Simulation summary

Task: estimate the DFT-HSE06 result for a random substitutional alloy of (MgxMn1−x)2Si (x = 0.881) (space group Fm-3m).
Answer: calculated E_g 0.5 eV

Task: estimate the DFT-HSE06 result for a random substitutional alloy of BaCoxMg1−xF4 (x = 0.5) (space group P1).
Answer: calculated E_g 5.1 eV

Q: What does DFT-HSE06 give for a random substitutional alloy of GdxSc1−xAlO3 (x = 0.125) (space group Pnma)?
A: The calculated E_g is 6.5 eV.

Q: What does r2SCAN+rVV10 give for monoclinic YS2H2Cl (space group P2_1/m)?
A: The calculated E_g is 2.6 eV.

Task: estimate the r2SCAN+rVV10 result for triclinic Mo4TaSe10 (space group P1).
Answer: calculated E_g 0.0 eV

Q: What does DFT-HSE06 give for a random substitutional alloy of BxCr1−xAs (x = 0.933) (space group F-43m)?
A: The calculated E_g is 0.5 eV.

Q: What does DFT-HSE06 give for a random alloy of Lu0.75Y0.25VO3 (space group Pnma)?
A: The calculated E_g is 2.5 eV.

Task: estimate the DFT-r2SCAN result for triclinic Mo2Sr5N7 (space group P-1).
Answer: calculated E_g 1.4 eV

Task: estimate the DFT-r2SCAN result for triclinic Mo4Gd2O15 (space group P-1).
Answer: calculated E_g 2.8 eV

Task: estimate the DFT-HSE06 result for a random substitutional alloy of ZnxMg1−xGeP2 (x = 0.875) (space group I-42d).
Answer: calculated E_g 1.9 eV

Task: estimate the DFT-HSE06 result for a random substitutional alloy of BexMn1−xSe (x = 0.25) (space group F-43m).
Answer: calculated E_g 3.1 eV

Task: estimate the DFT-HSE06 result for a random substitutional alloy of LaVxRh1−xO3 (x = 0.25) (space group Pnma).
Answer: calculated E_g 1.7 eV

Task: estimate the DFT-r2SCAN result for orthorhombic AlAgLa (space group Pnma).
Answer: calculated E_g 0.0 eV

Task: estimate the DFT-r2SCAN result for Chevrel-phase Mo6BaS8.
Answer: calculated E_g 0.0 eV

Q: What does DFT-HSE06 give for a random substitutional alloy of CuAl(Te1−xSex)2 (x = 0.375) (space group I-42d)?
A: The calculated E_g is 2.0 eV.

Q: What does DFT-HSE06 give for a random substitutional alloy of YxIn1−xTaO4 (x = 0.35) (space group P2/c)?
A: The calculated E_g is 5.4 eV.